{"compound": "Sn₉CdSb₂O₂₄", "space_group": "P2", "method": "DD-r2SCANH with spin-orbit coupling", "calculated energy gap [eV]": 3.57}
{"compound": "OsLaNaH₆", "space_group": "F4̄3m", "method": "DFT (r2SCAN)", "ρ_calc [g/cc]": 6.05, "energy relative to competing phases [meV/atom]": -113, "E_coh [eV atom⁻¹]": 3.61}
{"compound": "La17Sc15O48", "space_group": "P-1", "method": "DFT (r2SCAN)", "electronic dielectric constant": 4.60, "min. optical phonon freq. (Γ point) [cm^-1]": 37, "highest phonon frequency at Γ with the non-analytical term correction [cm^-1]": 663, "average polar-mode frequency ⟨ω⟩ [cm^-1]": 169}
{"compound": "ordered In₀.₅Al₀.₅Se", "space_group": "I4/mcm", "method": "hybrid DFT (HSE06)", "calculated energy gap [eV]": 0.24}
{"compound": "Zr₂PoO₆", "space_group": "P3̄1m", "method": "DFT (r2SCAN)", "calculated energy gap [eV]": 2.58}
{"compound": "Ti₂BiRbO₆", "space_group": "Amm2", "method": "DFT (LDA)", "E_f [eV atom⁻¹]": -2.75}
{"compound": "TlNaRb₂F₆", "space_group": "Fm3̄m", "method": "hybrid DFT (HSE06)", "calculated lowest direct bandgap [eV]": 5.68}
{"compound": "Al₅NiLi", "space_group": "P4/mmm", "method": "DFT (PBEsol)", "E_f [eV atom⁻¹]": -0.27}
{"compound": "Sc₂YTe₃", "space_group": "P6₃/mmc", "method": "DFT (r2SCAN)", "magnetization M [μB/atom]": 0.09}
{"compound": "Al₄ZnNi₂La", "space_group": "Immm", "method": "DFT (PBEsol)", "average volume per atom [Å^3/atom]": 16.6}
{"compound": "Sb2Si2O7", "space_group": "P-3m1", "method": "r2SCAN+rVV10", "ρ_calc [g/cc]": 3.60, "energy relative to competing phases [meV/atom]": 136, "E_coh [eV atom⁻¹]": 5.39}
{"compound": "MgCu₂SiSe₄", "space_group": "I4̄", "method": "the Wannier-Mott model (on r2SCAN's masses and permittivity)", "exciton Bohr radius (Wannier-Mott model) [Å]": 28.1, "exciton binding energy in the hydrogenic Wannier model [eV]": 0.036}